Calculated properties

According to r2SCAN meta-GGA, Ni₃Se₄Tl₂ (Fmmm) (+2.4% shear deformation between [010] and [100]) has an energy relative to the unstrained cell of 0.582 meV/atom and a shear stress of 0.344 GPa.
At the MACE-MPA-0+D3(BJ) (machine-learned potential) level, LiO2Br (P42/ncm) (-1.2% biaxial strain in the (001) plane) shows an energy relative to the unstrained cell of 0.698 meV/atom and a mean in-plane stress, positive in tension of -0.697 GPa.
According to GFN1-xTB (tight binding), Al5As4Sb (Imm2) (+3.6% biaxial strain in the (001) plane, other dimensions held) has an energy relative to the unstrained cell of 23.56 meV/atom and a mean in-plane stress, positive in tension of 4.263 GPa.
At the DFT (PBEsol) level, C₂Lu₂N₄O (C2/c) ((001) in-plane biaxial strain of -0.5%) shows an energy relative to the unstrained cell of 0.605 meV/atom and a mean in-plane stress, positive in tension of -1.212 GPa.
At the PET-MAD-S 1.6 (machine-learned potential) level, hexagonal MoSi₂ (-0.5% [11-20] uniaxial strain) shows an energy relative to the unstrained cell of 0.323 meV/atom and a uniaxial stress, positive in tension of -1.582 GPa.
At the HSE12s level, Ir₃Ru₃V₂ (R-3m) (+3.6% shear deformation between [0001] and [11-20]) shows an energy relative to the unstrained cell of 8.911 meV/atom and a shear stress of 6.139 GPa.
According to rev-vdW-DF2, BN (P-6m2) (+3% [1-100] uniaxial strain) has an energy relative to the unstrained cell of 19.93 meV/atom and a uniaxial stress, positive in tension of 23.99 GPa.
According to SOGGA, Cd₃Hg₂Te₅ (R3m) ((11-20) in-plane biaxial strain of +1%) has an energy relative to the unstrained cell of 1.217 meV/atom and a mean in-plane stress, positive in tension of 0.651 GPa.
According to DFT (PBEsol), zinc-blende GeSi (-3.6% axial strain along [001] at fixed cross-section) has an energy relative to the unstrained cell of 12.17 meV/atom and a uniaxial stress, positive in tension of -5.115 GPa.
At the MACE-MPA-0 (machine-learned potential) level, SiGe5N8 (Pm) (+1.8% shear strain between [001] and [010]) shows an energy relative to the unstrained cell of 0.849 meV/atom and a shear stress of 1.225 GPa.
At the PET-OMAD-S+D3(BJ) (machine-learned potential) level, N₄Nb₂TaV (Pmm2) ((001) in-plane biaxial strain of +3%) shows an energy relative to the unstrained cell of 37.76 meV/atom and a mean in-plane stress, positive in tension of 19.67 GPa.
At the DFT (PBEsol) level, Li₂O₈Ti₃Zn (P2₁3) ((001) in-plane biaxial strain of -0.8%) shows an energy relative to the unstrained cell of 0.729 meV/atom and a mean in-plane stress, positive in tension of -1.423 GPa.
At the PET-OMat-S (machine-learned potential) level, baddeleyite-type O₂Ti (+3% [010] uniaxial strain) shows an energy relative to the unstrained cell of 6.561 meV/atom and a uniaxial stress, positive in tension of 7.067 GPa.
According to PET-OMat-S (machine-learned potential), GaTi₃ (I4/mmm) ((001) in-plane biaxial strain of +2%) has an energy relative to the unstrained cell of 6.504 meV/atom and a mean in-plane stress, positive in tension of 3.148 GPa.
According to DFT (PBEsol), Ge₃SSe₄Sn₂ (R3m) (+2.4% biaxial (10-10) strain at constant perpendicular cell length) has an energy relative to the unstrained cell of 8.296 meV/atom and a mean in-plane stress, positive in tension of 2.342 GPa.
According to PET-MAD-S 1.6 (machine-learned potential), Hf10Ga6N (P-31m) (+1.5% shear strain between [11-20] and [1-100]) has an energy relative to the unstrained cell of 1.027 meV/atom and a shear stress of 1.229 GPa.
According to DFT (PBEsol), hexagonal La2O2S (P-3m1) (+4.5% biaxial strain in the (0001) plane, other dimensions held) has an energy relative to the unstrained cell of 53.29 meV/atom and a mean in-plane stress, positive in tension of 8.746 GPa.
At the PET-OMat-S (machine-learned potential) level, Ag₂As₂BaCa (P-3m1) (-1.5% [11-20] uniaxial strain) shows an energy relative to the unstrained cell of 1.534 meV/atom and a uniaxial stress, positive in tension of -1.285 GPa.
According to MEAM (force field), Co₃V (P6₃/mmc) ((10-10) in-plane biaxial strain of -2%) has an energy relative to the unstrained cell of 8.334 meV/atom and a mean in-plane stress, positive in tension of -6.099 GPa.
According to PET-MAD-S 1.6 (machine-learned potential), HgSe₃Te₃Zn₅ (P3m1) (+4.5% shear deformation between [11-20] and [1-100]) has an energy relative to the unstrained cell of 3.824 meV/atom and a shear stress of 1.005 GPa.
According to r2SCAN meta-GGA, scrutinyite (O₂Pb) (-0.8% [001] uniaxial strain) has an energy relative to the unstrained cell of 0.430 meV/atom and a uniaxial stress, positive in tension of -1.031 GPa.
At the PET-OMAD-S (machine-learned potential) level, Ag₂GeSSe₂ (Cmc2₁) ((001) in-plane biaxial strain of -1.2%) shows an energy relative to the unstrained cell of 1.746 meV/atom and a mean in-plane stress, positive in tension of -1.018 GPa.
At the DFT (PBEsol) level, Ag₂S₄SnSr (I222) (-0.8% [010] uniaxial strain) shows an energy relative to the unstrained cell of 0.164 meV/atom and a uniaxial stress, positive in tension of -0.227 GPa.
At the EAM (force field) level, Fe3PtNi4 (C2/m) (-4.5% biaxial strain in the (010) plane) shows an energy relative to the unstrained cell of 27.83 meV/atom and a mean in-plane stress, positive in tension of -9.995 GPa.